orthorhombic SrCuMnSe3 (No. 63), V_{Mn}×, 36-atom cell, from the pure elements by PET-OMat-S (machine-learned potential) → E_form 1.27 eV
monoclinic CaMg2Zn9(100) (No. 12), 4.2 Å film by optB88-vdW (remark: doubtful: it includes the strain energy of another functional's geometry) → E_surf 1.35 J m-2
MgMnPd6 (I4mm), (100) surface, 9.7 Å film by r2SCAN → near-Fermi-level density of states (DOS, window half-width ≈ 0.2 eV) 0.748 states/eV per atom, degree of spin polarisation around EF -15.85 %, highest spin moment of any atom 4.260 μ_B
hexagonal Hf3IrAl3Si2(10-10) (No. 189), 22.7 Å film by r2SCAN → calculated bandgap 0.00 eV
hexagonal Ni7Sn (No. 187), Au_{Ni} (site 1 of 3), 1 in 21 by r2SCAN → energy of substitution -0.08 eV
scheelite-type BaWO4(001), 6.3 Å film by r2SCAN → IP 7.07 eV
rhombohedral CdIn4Sb4S(11-20) (No. 160), 4.5 Å film by HSEsol → conduction band minimum below the vacuum level 3.56 eV
Rh3Co2Al5 (P2/m) by optB88-vdW (remark: doubtful: it includes the strain energy of another functional's geometry) → ΔHf -0.87 eV/atom
CaMg3Mo4O16 (C2) by HSE06+BSE → binding energy of the lowest zero-momentum exciton 0.968 eV, lowest dipole-allowed exciton energy 3.152 eV, n_BSE(589 nm) 2.370
BaCN2 (R-3c), Al substituting for C, 1 in 12 by r2SCAN → energy of substitution 3.69 eV
Ga3AlP4 (C2221) by SOGGA11-X → calculated max. energy gap near EF 4.051 eV, calculated E_LUMO − E_HOMO 4.051 eV
PtCoGe, slab model of the (010) surface, about 9 Å thick (on the ordered crystal's own axes) by HSE06 → near-Fermi-level density of states (DOS, window half-width ≈ 0.2 eV) 0.466 states/eV per atom
WRhPt (I4mm) by r²SCAN+rVV10 → calculated bandgap 0.00 eV
tetragonal Mg2LaZn2(100) (No. 139), 8.6 Å film by PBEsol → E_surf 0.98 J m-2
orthorhombic Ti2TaNbC4 (No. 47), V_{Ti}×, 32-atom cell, from the pure elements by OFR2 (remark: doubtful: it includes the strain energy of another functional's geometry) → E_form 6.32 eV
tetragonal LaSc2Ga2 (No. 139) by r²SCAN+SOC → near-Fermi-level density of states (DOS, window half-width ≈ 0.4 eV) 0.877 states/eV per atom